Calculated properties

LDA run on tetragonal AuHf2 (I4/mmm), +0.75% biaxial strain in the (001) plane finished: density of states N(E) averaged over approximately EF ± 0.2 eV = 0.380 states/eV per atom, ⟨vF⟩ = 4.772 10⁵ m/s
LDA run on tetragonal yttrium oxide chloride (P4/nmm), +2.25% shear strain between [001] and [100] (remark: without LO-TO splitting) finished: ω_max(Γ) = 536 1/cm
PET-OMat-S (machine-learned potential) run on monoclinic GeIr2Pd2Si3 (Pm) finished: isotropic shear modulus μ (Hill approximation) = 70.93 GPa, VRH-averaged elastic modulus E = 185.7 GPa, Hill-averaged Poisson ratio = 0.309, longitudinal sound speed in the polycrystalline material = 5.002 km s⁻¹, transverse acoustic velocity vT in polycrystalline form = 2.631 km s⁻¹, θD from elastic constants = 353.0 K
PBEsol run on orthorhombic CdSSeZn (Pmc2_1), +1.2% uniaxial strain along [010] (remark: doubtful) finished: εs = 10.2
PBEsol run on rhombohedral Al2Ba2HgO6 (R-3m) finished: density = 5.733 g/cm^3, mean nearest-neighbor separation = 1.944 Å, lattice parameter a = 5.883 Å, c-axis length = 18.13 Å, Al-site bond length averaged over the 3 nearest neighbours = 1.704 Å
revPBE+D3(BJ) run on Bi3Se4 (R-3m), -0.8% uniaxial strain along [11-20] finished: density of states N(E) averaged over approximately EF ± 0.2 eV = 0.390 states/eV per atom
WC run on rock-salt cadmium(II) selenide finished: Hill-averaged Poisson ratio = 0.321, longitudinal sound speed in the polycrystalline material = 4.128 km s⁻¹, transverse acoustic velocity vT in polycrystalline form = 2.119 km s⁻¹, θD from elastic constants = 251.4 K; vs observed: CdSe (P63mc): Poisson's ratio 0.37, longitudinal speed of sound 3.86 km/s (300 K), transverse speed of sound 1.54 km/s (single crystal, 300 K, piezoelectrically active shear mode), Debye temperature 181 K
r2SCAN+D3(BJ) run on monoclinic Mo4S7Se (Cm), +0.5% uniaxial strain along [010] finished: E(ε) − E(0) = 0.258 meV per atom, longitudinal stress in uniaxial tension (+) or compression (−) = 1.037 GPa
PBEsol run on tetragonal Al4Co15 (P4/mmm), -2% biaxial strain in the (001) plane finished: εzz (z normal to the (001) plane) = 3.725 %
PBEsol run on orthorhombic GeNiPtSi (Pmc2_1), +3% uniaxial strain along [001], other dimensions held finished: density of states N(E) averaged over approximately EF ± 0.2 eV = 0.248 states/eV per atom, E(ε) − E(0) = 9.651 meV per atom, longitudinal stress in uniaxial tension (+) or compression (−) = 7.121 GPa
PBEsol run on monoclinic AgAuNi2 (P2/m) finished: atomic volume = 13.8 Å^3/atom
PBEsol run on cubic perovskite CsF3Hg finished: frequency of the lowest Γ-point optical mode (negative values denote imaginary frequencies) = 56.03 1/cm, average electronic part of the relative permittivity = 3.360, directionally averaged long-wavelength refractive index = 1.833, birefringence Δn (ne − no) = 0.000